Task: estimate the HSE06 result for Hf2V3Ni (space group R-3m) (on the lattice of Ta2V3Ni).
Answer: density of states within about 0.2 eV of the Fermi level 0.626 states/eV per atom

Task: estimate the PBEsol result for ScNb2Mn3 (space group P4/mmm) (at 4 GPa).
Answer: density of states within about 0.2 eV of the Fermi level 0.920 states/eV per atom, spin polarisation near the Fermi level -39.92 % and largest spin moment on one atom 0.529 μB

Q: What does r²SCAN+D3(BJ)-ATM give for MnP-type PtGe (space group Pnma)?
A: The density of states within about 0.2 eV of the Fermi level is 0.231 states/eV per atom.

Q: What does AM05 give for Zr2TiMgC (space group P4/mmm) (constrained to the MgScZr2C lattice)?
A: The density of states within about 0.2 eV of the Fermi level is 0.618 states/eV per atom.

Task: estimate the r²SCAN result for AgRu (space group Pmma).
Answer: density of states within about 0.2 eV of the Fermi level 0.910 states/eV per atom, mean Fermi velocity 3.281 10⁵ m/s, Drude plasma energy (mean over directions) 4.809 eV and resistivity times mean free path, ρλ (mean over directions) 9.500 10⁻¹⁶ Ω m²

Task: estimate the PBEsol result for V3NbTa (space group Cm) (at a pressure of 3 GPa).
Answer: density of states within about 0.2 eV of the Fermi level 1.507 states/eV per atom

Q: What does MS0 give for NiCo3AgNb (space group R3m) (+1.5% (0001) biaxial strain)?
A: The density of states within about 0.2 eV of the Fermi level is 0.596 states/eV per atom, the spin polarisation near the Fermi level is -2.54 % and the largest spin moment on one atom is 1.426 μB.

Q: What does PBEsol give for Mo3Nb2 (space group R-3m) (at a pressure of 4 GPa)?
A: The density of states within about 0.2 eV of the Fermi level is 0.574 states/eV per atom.

Task: estimate the r²SCAN result for BeCu2PbTe4 (space group I-4).
Answer: density of states within about 0.2 eV of the Fermi level 0.253 states/eV per atom

Q: What does r²SCAN+rVV10 give for MnNb4 (space group I4/m) (+2% (001) biaxial strain)?
A: The density of states within about 0.2 eV of the Fermi level is 0.859 states/eV per atom, the energy relative to the unstrained cell is 10.77 meV/atom and the mean in-plane stress, positive in tension is 5.075 GPa.

Q: What does r²SCAN give for Hf4CN3 (space group Cmmm) (constrained to the Ti4CN3 lattice)?
A: The density of states within about 0.2 eV of the Fermi level is 0.202 states/eV per atom.

Q: What does r²SCAN give for InTi2S (space group R3m)?
A: The density of states within about 0.2 eV of the Fermi level is 0.796 states/eV per atom and the mean Fermi velocity is 2.610 10⁵ m/s.

Task: estimate the MS2 result for ordered Mo0.125W0.875 (space group P4/mmm) (remark: doubtful).
Answer: density of states within about 0.2 eV of the Fermi level 0.506 states/eV per atom

Q: What does PBEsol give for Sn2AsS (space group R-3m)?
A: The density of states within about 0.2 eV of the Fermi level is 0.525 states/eV per atom, the Drude plasma energy (mean over directions) is 6.015 eV, the Drude plasma energy (in the basal plane) is 6.107 eV, the Drude plasma energy (along c) is 5.827 eV, the resistivity times mean free path, ρλ (mean over directions) is 11.10 10⁻¹⁶ Ω m² and the resistivity times mean free path, ρλ (in the basal plane) is 10.61 10⁻¹⁶ Ω m².

Q: What does PBEsol give for Ag3Mg2Ca (space group P4/mmm)?
A: The density of states within about 0.2 eV of the Fermi level is 0.388 states/eV per atom.

Q: What does SOGGA give for TaHf3CN3 (space group Pm-3m) (constrained to the Hf3ZrCN3 lattice)?
A: The density of states within about 0.2 eV of the Fermi level is 0.303 states/eV per atom.

Q: What does OFR2 give for Pd2CuAl4 (space group P4/mmm)?
A: The density of states within about 0.2 eV of the Fermi level is 0.285 states/eV per atom.

Task: estimate the r²SCAN result for ZnIrNb2 (space group P4/mmm).
Answer: density of states within about 0.2 eV of the Fermi level 0.742 states/eV per atom, mean Fermi velocity 4.660 10⁵ m/s, Drude plasma energy (mean over directions) 5.915 eV, Drude plasma energy (in the basal plane) 6.502 eV, Drude plasma energy (along c) 4.517 eV and resistivity times mean free path, ρλ (mean over directions) 7.848 10⁻¹⁶ Ω m²

Q: What does HSE06 give for TiGeSi (space group C2/c)?
A: The density of states within about 0.2 eV of the Fermi level is 0.286 states/eV per atom.

Task: estimate the WC result for nickel disilicide (NiSi2) (space group Fm-3m) (under biaxial strain of +2% in the (001) plane, other dimensions fixed).
Answer: density of states within about 0.2 eV of the Fermi level 0.306 states/eV per atom and mean Fermi velocity 6.808 10⁵ m/s

Task: estimate the OFR2 result for NbAl3 (space group P4/mmm).
Answer: density of states within about 0.2 eV of the Fermi level 0.430 states/eV per atom and mean Fermi velocity 5.865 10⁵ m/s

Q: What does PBEsol give for Ni2InCa2 (space group Immm)?
A: The density of states within about 0.2 eV of the Fermi level is 0.709 states/eV per atom, the shear modulus (Hill average) is 27.65 GPa, the Young's modulus (Hill average) is 72.56 GPa, the Poisson's ratio (Hill average) is 0.312, the longitudinal speed of sound in a polycrystal is 4.443 km/s and the transverse speed of sound in a polycrystal is 2.322 km/s.

Q: What does HISS give for tulameenite (CuPt2Fe)?
A: The density of states within about 0.2 eV of the Fermi level is 0.273 states/eV per atom, the spin polarisation near the Fermi level is -14.22 % and the largest spin moment on one atom is 3.545 μB.

Task: estimate the LDA result for Pt2YCa (space group Amm2).
Answer: density of states within about 0.2 eV of the Fermi level 0.440 states/eV per atom, mean Fermi velocity 5.186 10⁵ m/s, Drude plasma energy (mean over directions) 4.146 eV and resistivity times mean free path, ρλ (mean over directions) 17.48 10⁻¹⁶ Ω m²

Task: estimate the PBEsol result for PtAg9 (space group P4/mmm).
Answer: density of states within about 0.2 eV of the Fermi level 0.295 states/eV per atom, shear modulus (Hill average) 39.89 GPa, Young's modulus (Hill average) 108.6 GPa, elastic constant C11 209.4 GPa, elastic constant C12 71.30 GPa and elastic constant C13 113.5 GPa

Task: estimate the LDA result for Mg2Sc2Ag3Zn (space group P-4m2).
Answer: density of states within about 0.2 eV of the Fermi level 0.596 states/eV per atom

Task: estimate the HSE06 result for CoTiSi (space group P4/nmm) (at a pressure of 10 GPa).
Answer: density of states within about 0.2 eV of the Fermi level 0.551 states/eV per atom

Q: What does vdW-DF-cx give for PtWS2Se2 (space group C2/m)?
A: The density of states within about 0.2 eV of the Fermi level is 0.453 states/eV per atom.

Q: What does WC give for InAu2Sb (space group R-3m)?
A: The density of states within about 0.2 eV of the Fermi level is 0.444 states/eV per atom and the mean Fermi velocity is 10.94 10⁵ m/s.

Q: What does HISS give for Ag3Ni2 (space group R-3m) (constrained to the Pt2Ag3 lattice)?
A: The density of states within about 0.2 eV of the Fermi level is 0.258 states/eV per atom, the spin polarisation near the Fermi level is -13.27 % and the largest spin moment on one atom is 1.239 μB.

Q: What does PBEsol give for Ga2CuZr (space group P4/nmm)?
A: The density of states within about 0.2 eV of the Fermi level is 0.355 states/eV per atom, the shear modulus (Hill average) is 65.99 GPa, the Young's modulus (Hill average) is 165.7 GPa, the elastic constant C11 is 201.6 GPa, the elastic constant C12 is 79.06 GPa and the elastic constant C13 is 73.42 GPa.

Task: estimate the optPBE-vdW result for RuV5 (space group Cmmm).
Answer: density of states within about 0.2 eV of the Fermi level 1.009 states/eV per atom